Computed values

the dissociation of adsorbed Mo(C2H5)F2 into adsorbed Mo(C2H5)F and F on Mo(110) was studied in harmonic transition-state theory on rev-vdW-DF2 (remark: this method missed its lab check on barriers; the saddle has no imaginary mode on a rigid slab), where its log10 of the forward rate constant in s⁻¹ at 200 °C equals 8.4, its log10 of the forward rate constant in s⁻¹ at 300 °C equals 9.2, its log10 of the forward rate constant in s⁻¹ at 400 °C equals 9.8 and its common logarithm of the rate constant of the back reaction in s⁻¹ per site, at 300 °C and unit coverages equals 5.4. Within optB88-vdW//rev-vdW-DF2, the reaction CCH2CH2C* → CCH2CHC* + H* on Ru(0001) (remark: the same calculation in rev-vdW-DF2 missed its lab check) is found to have an energy barrier for the surface reaction from the adsorbed initial state of 0.59 eV. The reaction N(surface) + 3 HCl(g) → 3 Cl(surface) + NH3(g) on reconstruction of the clean β-phase Si3N4 (0001) face, with 0.7 N removed per nm² and 3 Cl put in place of each (cell area 1.50 nm²) was studied in HSE06//r2SCAN+rVV10 (remark: not checked against measurements; a rebuilt layer, which a real surface needn't reach; its edge-sharing tetrahedra may be unusually reactive), where its cumulative average reaction energy up to this coverage, starting from zero equals -6.24 eV. An ordered monolayer of the thiol C12H26S (R-SH → RS* + H*, R = dodecyl, H* on a surface anion) on bare wurtzite ZnO(10-10) (4.47 molecules per nm², 3 per cell) was studied in optB88-vdW on rev-vdW-DF2 geometries (remark: this kind of calculation missed its lab check; such changes were mostly too negative), where its ΔWF upon coating (vacuum-level offset, band bending not included) equals -0.88 eV. Al_Se point defect in suspended monolayer 2H-WSe2 was studied in HSE06 (remark: a charge is only barely stable; such values missed their lab check), where its E(0/+) - E_VBM equals 0.08 eV, its E_CBM - E(0/+) equals 1.99 eV and its CTL (+1/0) w.r.t. vacuum equals -5.39 eV. Within RPBE-D3//r2SCAN+rVV10, H2O adsorbed on 4H-SiC(000-1), with one H on each top C atom (coverage 1.02 per nm², intact) (remark: not checked against measurements) is found to have a binding energy to the surface (negative if bound) of -0.17 eV. ScRuSi [Pnma] ((100) single crystal, in-plane transport perpendicular to [010], fully diffuse surface scattering (p = 0)) was studied in r2SCAN + a Boltzmann size-effect model (remark: not checked against measurements; its bulk resistivity comes from a calculation that missed its lab check), where its thin-film resistivity at 295 K and 5 nm thickness equals 76.4 μΩ·cm, its thin-film resistivity at 295 K and 10 nm thickness equals 72.4 μΩ·cm and its thin-film resistivity at 295 K and 20 nm thickness equals 70.5 μΩ·cm. Within r2SCAN, Sn interstitial in carbon-doped oxide (SiCOH) with CH3:Si = 2:3 (q = +1, EF = Eg/2 above the VBM, average of the lowest-energy sites of all cells) (remark: not checked against measurements; the glass is a bond-switching model) is found to have an insertion energy relative to bulk Sn of 2.50 eV and a formation energy with μ_Sn set to the energy of an isolated Sn atom of -0.63 eV. Within HSE06 on r2SCAN+rVV10 geometries, a 3-layer stack of H-MoTe2 in AbA BcB AbA stacking (sites lettered from the bottom, anions in capitals) (remark: not checked against measurements) is found to have a proportion of the conduction-band-edge state localised in layer 2 from the bottom of 42 % and a proportion of the conduction-band-edge state localised in layer 3 from the bottom of 29 %. the acid dissociation C6H19N4⁺ ⇌ C6H18N4 + H⁺ in water (ligand, in any protonation state: triethylenetetramine) was studied in r2SCAN-D4/SMD//B3LYP-D4 with no outer waters and a literature proton hydration energy (remark: the same calculation in ωB97M-V/SMD missed its lab check; the method's mean absolute error on like measurements is 3.4 log units), where its pKa value at 25 °C equals 11.6. Within HSE06, a platinum-for-gallium substitution in InGaZnO4 [P2/m] (cation-ordered structure, total magnetic moment 1 μB for q = 0 and 0 μB for q = -1) is found to have a mass-weighted displacement ΔQ between charge states 0 and -1 of 3.54 amu^½ Å and a largest atomic displacement between the 0 and -1 charge states of 0.34 Å. a freestanding (100)-oriented film of rocksalt GaN (Fm-3m, 9 cation layers thick) (without adsorbed species) was studied in r2SCAN on r2SCAN+rVV10 geometries (remark: not checked against measurements), where its surface energy γ (mean of both faces) equals 1.09 J/m^2, its excess energy over wurtzite bulk (P63mc) equals 1064.1 meV per cation, its energy of the crystal that it was cut from relative to the bulk wurtzite (P63mc) phase equals 929.5 meV per cation and its absolute vacuum-level difference between the two surfaces equals 0.00 eV.